* N-doped antipolar Pbca Hf0.5Zr0.5O2 (3.12% of anion sites) with charge-compensating vacancies on 1.56% of the O sites, on a (111) polar-phase template at 0% epitaxial strain, in its own energetically favored orientation, one Hf16Zr16O61N2 quasirandom configuration: PBEsol (remark: not checked against measurements) energy relative to the polar Pca21 film -9.6 meV per formula unit
* extra Fe atom at an interstitial site inside free-standing monolayer InSe: HSE06 (remark: the same atoms are lower as another defect; its charges may be different centres; such values missed their lab check) transition level above valence band (+1/0) 1.71 eV, transition level below conduction band (+1/0) 0.56 eV, transition level relative to the vacuum level (+1/0) -4.73 eV, transition level above valence band (0/-1) 2.45 eV, transition level below conduction band (0/-1) -0.18 eV, transition level relative to the vacuum level (0/-1) -3.98 eV